First-principles data

DFT (LDA) gives orthorhombic magnesium scandium boride (MgScB4) (space group Pmma, no. 51) (SL with (m, n) = (2, 2)) a formation energy from the elements of -0.54 eV/atom.
HSE03 predicts that omega-phase zirconium has a calculated energy gap of 0.00 eV. As measured, Zr (P6/mmm) has a band gap of 0 eV (ω, a metal, no gap).
DFT-PBEsol predicts that YPd6Zn (space group P4/mmm) has a single-crystal elastic constant C33 of 197.1 GPa, a single-crystal elastic constant C44 of 80.49 GPa, a Poisson's ratio (Voigt–Reuss–Hill average) of 0.363, a polycrystalline P-wave velocity of 4.612 km/s, a speed of sound (shear waves, polycrystal) of 2.139 km/s and a θD from the mean sound velocity of 287.8 K.
PET-OMat-S (machine-learned potential) predicts that InAl4N2As3 (space group R3m) (on the lattice of InAl4N2P3) has a minimum optical phonon frequency ω_min at the Γ point (imaginary modes negative) of 29.15 cm^-1.
SCAN+rVV10 predicts that tetragonal calcium tungstate (CaWO4) (space group I4_1/a, no. 88) has a calculated energy gap of 4.52 eV.
DFT-r2SCAN predicts that tetragonal ordered Sr0.5Ca0.5NbNO2 (space group I4mm, no. 107) has an average high-frequency dielectric constant of 4.779, an orientationally averaged refractive index in the long-wavelength limit of 2.186 and a double refraction (ne − no) of 0.073.
PET-MAD-S 1.6 (machine-learned potential) gives tetragonal ordered Ba0.5Sr0.5F2 (space group P4/mmm, no. 123) (SL with (m, n) = (1, 1)) a VRH shear modulus G of 32.25 GPa, a VRH-averaged elastic modulus E of 83.16 GPa, a Poisson's ratio (Voigt–Reuss–Hill average) of 0.289, a polycrystalline P-wave velocity of 4.841 km/s, a speed of sound (shear waves, polycrystal) of 2.637 km/s and a θD from the mean sound velocity of 334.4 K.
DFT (LDA) predicts that hexagonal vanadium hafnium sulfide (VHfS4) (space group P-6m2, no. 187) has a net magnetization of 0.10 Bohr magnetons per atom.
rVV10 predicts that Hf2PtS6 (space group P-3m1) has a V/N of 21.6 Å^3/atom.
rVV10 predicts that trigonal S7 Se1 Sn1 W3 (space group P3m1, no. 156) has an average DOS within approximately ±0.4 eV of the Fermi level of 0.083 states/eV per atom, a VRH shear modulus G of 21.85 GPa, a VRH-averaged elastic modulus E of 57.82 GPa, a single-crystal elastic constant C11 of 189.2 GPa, a single-crystal elastic constant C12 of 53.76 GPa and a single-crystal elastic constant C13 of 12.72 GPa.
DFT-PBEsol gives tetragonal strontium ruthenium iridium arsenide (SrRuIrAs2) (space group I-4m2, no. 119) an incompressibility of 93 GPa.
DFT-PBEsol gives MgCd3SeTe3 (space group R3m) (+1.2% shear strain between [11-20] and [0001]) (remark: without LO-TO splitting) a highest-frequency Γ mode without LO–TO splitting of 249 cm^-1.
DFT (LDA) predicts that orthorhombic Na2 P2 Pd1 Pt1 S8 (space group Fmmm, no. 69) (remark: doubtful: it includes the strain energy of another functional's geometry) has a ΔE_mix vs. I4/mcm NaPdPS4 and I4/mcm NaPtPS4 of -0.310 meV atom⁻¹.
DFT-PBEsol predicts that Sr2AlIn3 (space group Cm) has a room-temperature resistivity of 37.3 micro-ohm cm.
evGW0@r2SCAN predicts that monoclinic Cs2 H2 S1 (space group C2/c, no. 15) has a calculated direct gap Eg,dir of 5.168 eV.
DFT-HSE06 gives orthorhombic ordered SrAuP0.5Sb0.5 (space group Amm2, no. 38) a V/N of 25.9 Å^3/atom.